Simulation summary

Compound & Case & Method & Remark & Result \\
\hline
a CuInP2S6-type monolayer of CuLaP2Se6 & in a form with no polar shift, on the polar form's lattice & r2SCAN & not checked against measurements & relative energy with respect to the polar structure 165.62 meV per 10-atom cell \\
monolayer CuYP2Se6 with a CuInP2S6-type structure & lowest-lying structure retained from a 2×1-cell search, lattice of the polar form, space group P21 & r²SCAN+rVV10 & not checked against measurements; only roughly relaxed, and may have returned to the polar or another known form & relative energy with respect to the polar structure -82 meV per 10-atom cell; absolute electrostatic potential step across it 0.00 V; thickness between the outermost atomic planes 3.95 angstrom \\
monolayer CuAlP2S6 with a CuInP2S6-type structure & in a form with the mobile ion in the middle plane, moved towards the phosphorus, on the polar form's lattice & r2SCAN & not checked against measurements & relative energy with respect to the polar structure 213.83 meV per 10-atom cell \\
monolayer CuBiP2Se6 with a CuInP2S6-type structure & nonpolar reference, at the polar phase's lattice & PBEsol & not checked against measurements & relative energy with respect to the polar structure 53.33 meV per 10-atom cell \\
a CuInP2S6-type monolayer of AgLaP2Se6 & in a form with no polar shift, on the polar form's lattice & PBEsol & not checked against measurements & relative energy with respect to the polar structure 217.22 meV per 10-atom cell \\
monolayer CuSbP2Se6 with a CuInP2S6-type structure & in a form with the mobile ion in the middle plane, moved towards the phosphorus, on the polar form's lattice & PBEsol & not checked against measurements & relative energy with respect to the polar structure 40.96 meV per 10-atom cell \\
monolayer CuBiP2S6 with a CuInP2S6-type structure & in a form with the mobile ion in the middle plane, moved towards the other metal, on the polar form's lattice & r²SCAN+rVV10 & not checked against measurements & relative energy with respect to the polar structure 176.49 meV per 10-atom cell \\